First-principles data

We ran DFT-r2SCAN on Al$_2$Ba$_2$Sn$_2$Sr (space group Immm, #71) and found that its volume-normalised absorption cross-section of a small spherical particle in water over 400–700 nm is 13 μm²/μm³ and its volume-normalised absorption cross-section of a small spherical particle in water over 700–1350 nm is 4.3 μm²/μm³.
When Heusler Pd$_2$SnTi is calculated with DFT-r2SCAN, the volume-normalised absorption cross-section of a small spherical particle in water over 400–700 nm is 12 μm²/μm³ and the volume-normalised absorption cross-section of a small spherical particle in water over 700–1350 nm is 6.5 μm²/μm³.
We ran DFT-r2SCAN on YbCoC2 (space group Amm2) and found that its volume-normalised absorption cross-section of a small spherical particle in water over 400–700 nm is 17 μm²/μm³ and its volume-normalised absorption cross-section of a small spherical particle in water over 700–1350 nm is 6.6 μm²/μm³.
We ran DFT-r2SCAN on ScPd12In3 (space group P4/mmm) and found that its volume-normalised absorption cross-section of a small spherical particle in water over 400–700 nm is 15 μm²/μm³ and its volume-normalised absorption cross-section of a small spherical particle in water over 700–1350 nm is 5.2 μm²/μm³.
We ran DFT-r2SCAN on Ag$_3$Al$_4$Ca$_2$Mg (space group P-4m2, #115) and found that its volume-normalised absorption cross-section of a small spherical particle in water over 400–700 nm is 27 μm²/μm³ and its volume-normalised absorption cross-section of a small spherical particle in water over 700–1350 nm is 3.8 μm²/μm³.
When Ca$_3$Pd$_4$Sn$_4$ (space group I-43m, #217) is calculated with DFT-r2SCAN, the volume-normalised absorption cross-section of a small spherical particle in water over 400–700 nm is 23 μm²/μm³ and the volume-normalised absorption cross-section of a small spherical particle in water over 700–1350 nm is 6.8 μm²/μm³.
We ran r2SCAN+rVV10 on Ba$_3$Pd$_2$Sb$_3$ (space group Cmcm, #63) and found that its volume-normalised absorption cross-section of a small spherical particle in water over 400–700 nm is 17 μm²/μm³ and its volume-normalised absorption cross-section of a small spherical particle in water over 700–1350 nm is 5.2 μm²/μm³.
When Ge$_6$Hf$_4$Rh$_7$ (space group Im-3m, #229) is calculated with DFT-r2SCAN, the volume-normalised absorption cross-section of a small spherical particle in water over 400–700 nm is 9.9 μm²/μm³ and the volume-normalised absorption cross-section of a small spherical particle in water over 700–1350 nm is 2.7 μm²/μm³.